compound  space group  system  theory  remark  theoretical band gap [eV]  observed
Nb2Mo3Si  Cmmm  -  HSE06 hybrid DFT  -  0.0  -
CdGa4P4Se  R3m  -0.5% uniaxial strain along [0001]  GW (G0W0 from PBE)  -  2.1  -
AgMn2GaTe4  I-42m  -  optB88-vdW  not the ground state  0.0  -
orthorhombic perovskite LaYO3  -  +1.2% biaxial strain in the (001) plane  HSE06 hybrid DFT  -  6.3  -
La2SeF2Cl2  R-3m  +1.2% uniaxial strain along [1-100]  HSE06+D3(BJ)  -  3.7  -
rutile GeO2  -  -2.25% biaxial strain in the (110) plane, other dimensions held  WC  -  2.4  unstrained GeO2 (rutile, P42/mnm): band gap = 4.68 eV
ordered In0.25Al0.75Sb0.5P0.5  P3m1  +1% uniaxial strain along [1-100]  DFT (PBEsol)  doubtful: the gap is so narrow that the bands may be crossed or inverted  0.1  -
CsMgI3  P6_3/mmc  -  vdW-DF-cx  -  3.1  band gap = 4.8 eV (CsNiCl3 type, approximate value)
NiAlSb  F-43m  -  SG4  -  0.0  -
Li2ClI  I-42d  -1.5% biaxial strain in the (001) plane  GW (G0W0 from r2SCAN)  -  7.0  -
SnPb3  P-4m2  -  HSE06 hybrid DFT  -  0.0  -
CaMg3Te4  Pm-3m  -  revM06  -  2.3  -
MgPdGa  P-6m2  -  HSE06 hybrid DFT  -  0.0  -
chalcopyrite CuInS2  -  at 3 GPa  PBEsol0  -  1.9  CuInS2 (tetragonal, I-42d) at ambient pressure: band gap = 1.5 eV (direct)
ordered Cs0.5Rb0.5In0.5Ga0.5O2  I-4  at 9 GPa  DD-r2SCANH+SOC  -  5.6  -
RbLiMgSe2  I-4m2  -  DD-r2SCANH  -  4.5  -
CdZn2Te3  Cc  -  DFT-LDA  -  0.8  -
In2AlN3  P3m1  at 10 GPa  PBEsol+D3(BJ)  -  0.5  -
TiVW2  P4/mmm  -  DFT-LDA  -  0.0  -
RbCdYBr5Cl  P1  +1% uniaxial strain along [001]  HSE06 hybrid DFT  -  4.7  -
Rb2AsOF5  I4mm  -0.5% biaxial strain in the (110) plane  HISS  -  6.5  -
NaAgPtBr6  P312  -  r2SCAN meta-GGA  -  0.9  -
Si2GeSn  R3m  +0.8% biaxial strain in the (0001) plane  r2SCAN+rVV10  -  0.2  -
CsBeBr2Cl  Cmc2_1  -  r2SCAN meta-GGA  -  5.5  -
LaFeF6  Fm-3m  -  HSE06 hybrid DFT  -  5.2  -
Ba2Ag  P-3m1  -  HISS+SOC  -  0.0  -
Sr2CdPSb  Cmc2_1  on the lattice of Sr2CdAsSb  mBJ  -  1.1  -
TaNb2N3  Amm2  -  HSE06 hybrid DFT  -  0.0  -
YFeSi2  C2/m  -  DFT (PBEsol)  -  0.0  -
LaPt2Cu2  P4/mmm  -  r2SCAN meta-GGA  -  0.0  -
Na2LaBiS4  P2/m  +1.5% uniaxial strain along [100], other dimensions held  HSE06 hybrid DFT  -  2.6  -
AlNbO4  F-43m  -  B1WC  -  6.6  -